orthorhombic (Pca2_1) Hf$_{0.5}$Zr$_{0.5}$O$_{2}$(001) ferroelectric capacitor with Nb-terminated NbN(111) electrodes at zero bias, 8 cation planes thick, ordered alloy, rock-salt NbN strained to fit the film, abrupt single-domain model, polarization counted from cubic fluorite, polarized from bottom to top, with one O moved from the film's outermost layer into the electrode at the top interface, one per 79 Å², neutral cell, planes counted from the interface that the polarization points away from | r2SCAN+rVV10 (remark: not checked against measurements; an electrode reconstructed) | layer-resolved defect-induced band shift vs. E$_{F}$ (cation layer 7): 0.24 eV | layer-resolved defect-induced band shift vs. E$_{F}$ (cation layer 8): 0.34 eV
freestanding ($\bar{1}$11)-oriented monoclinic HfO$_{2}$ (P21/c) thin film with a thickness of 6 cation layers, with 2 H2O taken up on each face, doped with 2 Y for Hf and 1 O vacancy per 44 Å² cell, dopants in the middle layers | r2SCAN+rVV10 (remark: not checked against measurements) | average bond-vector distortion on doping, cation layer 1 from the surface, two-face average: 0.06 angstrom | average bond-vector distortion on doping, cation layer 2 from the surface, two-face average: 0.11 angstrom | average bond-vector distortion on doping, cation layer 3 from the surface, two-face average: 0.27 angstrom
the gas-phase protolysis PtF6 + CH3OH → Pt(CH3O)F5 + HF | ωB97X-D3(BJ) | entropy of the transition state of step 1 in the 2-step triplet path relative to the isolated reactants at 298 K and 1 bar: -94.3 J/(mol K) | zero-point energy correction to the transition-state enthalpy of step 1 of 2 relative to separated reactants, triplet pathway: -12.1 kJ mol⁻¹
amorphous In-Zn oxide (In:Zn = 1:1), H atom (neighbours Zn at 1.60 Å (which has 3 O), In at 2.02 Å (4 O), Zn at 2.09 Å (4 O); nearest O at 2.44 and 2.44 Å) at an O vacancy with one H 2.3 Å away (charge -1; as H on metal; the missing O was bonded to 1 In and 3 Zn; the metals nearest to the vacant site are In at 1.5 Å, Zn at 1.7 Å, Zn at 1.9 Å, Zn at 2.4 Å and Zn at 3.4 Å) | HSE06 on r2SCAN geometries (remark: such values missed their lab check, which had only other elements; a learned potential made the glass; it may ionize in a larger cell; metals trap two of the electrons, and in HSE06 such forms are almost never as stable as charge +1) | ²H quadrupolar coupling constant (C_Q): 0.072 MHz | quadrupolar asymmetry: 0.22
hydroxylated m-HfO$_{2}$($\bar{1}$11) with 2.3 terminal OH, 2.3 bridging OH and 2.3 H$_{2}$O per nm², Cl atom (bonded to Hf of the surface; accepting an H bond from O; Cl-surface Hf 2.56 Å) of reacted Si2Cl6 (split into Cl4Si2 (on O) and 2 × Cl (on Hf)), coverage 0.76 per nm² | r2SCAN ΔSCF on r2SCAN+rVV10 geometries (remark: not checked against measurements; other products may be lower) | Cl 2p3/2 binding energy shift relative to Cl bonded to Si in gas-phase Si$_{2}$Cl$_{6}$: -3.82 eV | initial-state contribution to the Cl 2p3/2 core-level shift relative to Cl bonded to Si in gas-phase Si$_{2}$Cl$_{6}$: -2.55 eV | Cl 2p3/2 BE shift due to final-state effects, referenced to Cl bound to Si in Si$_{2}$Cl$_{6}$ vapor: -1.27 eV
diamond-cubic Ge, substitutional Bi dopant adjacent to a substitutional As dopant (BiGe–AsGe), net spin 0 μB at charge +2 and 1 μB at charge +1 | HSE06 (remark: one charge is never the lowest (negative U); the pair isn't bound at some charges; such barriers missed their lab check, and real ones can be far lower) | classical hole capture barrier at charge +1 from the configuration coordinate diagram: 0.09 eV
1L MoS$_{2}$ covered by amorphous HfO$_{2}$, O atom (bonded to 1 H at 0.97 Å and 2 Hf at 2.10 to 2.17 Å; bonded to the added H; 1.1 Å into the amorphous HfO2 from the interface) at Cl on S's site with added H (charge +1; spin moment 1 μB; 0.6 Å into the monolayer MoS2 from the interface) in a stack | r2SCAN ΔSCF on HSE06+D3(BJ) geometries (remark: atoms' shifts narrowly missed their lab check; one small model of the interface; the mean of any spin-split line) | O 1s core-electron binding energy shift (ΔCEBE), zeroed at the interior average of the amorphous HfO$_{2}$ film without the defect: 1.62 eV
aqueous conversion of [Bi(C2H8N2)2(H2O)4]³⁺ (distorted dodecahedral, singlet, ligand bound by 4 amine N) to [Bi(C2H8N2)2(H2O)3]³⁺ (pentagonal bipyramidal, singlet, ligand bound by 4 amine N), balanced by liquid water; ligand, in any protonation state: ethylenediamine | ωB97M-V/SMD//B3LYP-D4 with no outer waters (remark: not checked against measurements) | standard-state Gibbs free energy change (25 °C): -8.6 kJ mol⁻¹
Ta in the core of the Σ13 (320)[001] STGB in FCC Cu, 1.45 solute atoms per nm² | PBEsol (remark: the same calculation in r2SCAN missed its lab check) | most negative segregation energy among the sites, from the most stable site in bulk Cu (negative = attractive): -0.81 eV
second reaction intermediate of aqueous-phase cleavage of HfF$_{3}$-OHf(OH)$_{3}$, a HfO$_{2}$ cluster model, at the Hf-O bond by H$_{2}$O$_{2}$ with its O-O bond preserved, 3 further explicit waters, etchant at 1 mol/L, a path on which the metal first binds the new group; at this point: with the bond whole and a new group other than water on the metal | B3LYP-D4/C-PCM | r(Hf–O_leaving): 2.176 angstrom
hydroxylated monoclinic ZrO2(-111), with 4.5 bridging OH per nm², surface O atom (bonded to H and Zr, and to Hf of the adsorbate; donating an H bond to O; 0.9 Å above the adsorbate-free surface's top heavy atom) beside reacted Hf(NEt2)4 (turned into C16H41HfN4 (with H from the slab, on O)), coverage 0.56 per nm² | HSE06 ΔSCF on r2SCAN+rVV10 geometries (remark: its lab check passed, but had no case like this; other products may be lower) | O 1s binding energy (referenced to the vacuum level of the adsorbate-free surface, calibrated to one measured line): 535.58 eV | XPS chemical shift of O 1s from the substrate component: 0.95 eV
fluorinated MgO(111), with 13.1 bridging F per nm², band of the antisymmetric Mg-F stretch of F bonded to three Mg (mixed with the Mg-F stretch of F bonded to three Mg; motion of the slab's own bonds; 15 modes per cell), 0.9 nm² cell | PBEsol (remark: not checked against measurements) | infrared intensity I$_{⊥}$ (per cell, field perpendicular to the surface plane): 0.0 km/mol